Simulation summary

Compound; Functional; Breaking C-O bond distance at the TS [Å]; Magnitude of the TS imaginary frequency with the slab atoms held fixed [1/cm]; Q_ads^TS (Bader, net) [e]; ΔZPE‡ (forward) [eV]
CCCH(O)O(a) → CCCHO(a) + O(a) on the Ir(100) facet; rev-vdW-DF2; 1.96; 267; -1.30; -0.06